Within a learned potential, a-Ge0.18As0.41Se0.41 is found to have a mass density ρm of 4.353 g/cm3, a total atomic number density of 34.41 atoms/nm³ and a ⟨CN⟩ of 2.788. Within r2SCAN+rVV10, a-In0.65Al0.35O1.5 (remark: a learned potential made the glass) is found to have a material density of 5.775 g/cm3, an E of 119 GPa, an average coordination number of the cations of 5.25, a bond length averaged over all bonds of 2.048 Å and a formation energy of -2.28 eV per atom. a-Y0.45Si0.29Zr0.26O1.775 was studied in r2SCAN+rVV10 (remark: a learned potential made the glass), where its material density equals 4.584 g/cm3, its E equals 107 GPa, its average coordination number of the cations equals 5.82, its bond length averaged over all bonds equals 2.127 Å and its formation energy equals -3.56 eV per atom. amorphous In57Mg30Al13 oxide was studied in r2SCAN+rVV10 (remark: a learned potential made the glass), where its material density equals 5.515 g/cm3, its E equals 118 GPa, its average coordination number of the cations equals 5.17, its bond length averaged over all bonds equals 2.083 Å and its formation energy equals -2.25 eV per atom. amorphous Si70Ta30 oxide was studied in a learned potential, where its mass density ρm equals 3.632 g/cm3, its total atomic number density equals 63.62 atoms/nm³ and its average coordination number of the cations equals 4.347. a-AlHfSiOxNy (Al:Hf:Si = 38:33:29, O:N = 55:45) was studied in r2SCAN+rVV10 (remark: a learned potential made the glass), where its material density equals 5.679 g/cm3, its E equals 169 GPa, its average coordination number of the cations equals 4.83, its bond length averaged over all bonds equals 1.939 Å and its formation energy equals -2.39 eV per atom. a-La0.61Si0.39O1.695 was studied in r2SCAN+rVV10 (remark: a learned potential made the glass), where its material density equals 5.122 g/cm3, its E equals 80.8 GPa, its average coordination number of the cations equals 5.97, its bond length averaged over all bonds equals 2.284 Å and its formation energy equals -3.52 eV per atom. Within r2SCAN+rVV10, a-Ta0.5Sr0.27Hf0.18Si0.05O1.98 (remark: a learned potential made the glass) is found to have a material density of 7.133 g/cm3, an E of 87.2 GPa, an average coordination number of the cations of 6.21, a bond length averaged over all bonds of 2.189 Å and a formation energy of -3.27 eV per atom.